Computed values

At the r2SCAN+rVV10 level, the Pd (111)–MgAl<sub>2</sub>O<sub>4</sub> (001) interface (remark: this method failed a lab check: a work of adhesion's change between two substrates) shows a work of separation of 0.95 J m-2, an adhesion energy W<sub>ad</sub> (capped at twice the metal's surface energy) of 0.95 J m-2 and a Young contact angle θ<sub>Y</sub> of 120 degrees.
According to r2SCAN+rVV10, Pm-3m SrMg(100) on Pnma IrGe(011) has a work of separation of 2.82 J m-2, a minimum interfacial distance of 2.57 angstrom and a CPD of -1.42 eV.
At the DFT (r2SCAN) level, the LaPd<sub>5</sub>/AlGaN<sub>2</sub> (10-10) metal-semiconductor junction shows an areal energy density of the interface of 1.00 J m-2.
At the r2SCAN+rVV10 level, the orthorhombic IrSi (010)/pyrite-type PtAs<sub>2</sub> (110) interface shows a minimum interfacial distance of 2.29 angstrom and an interface dipole Δ of 0.15 eV.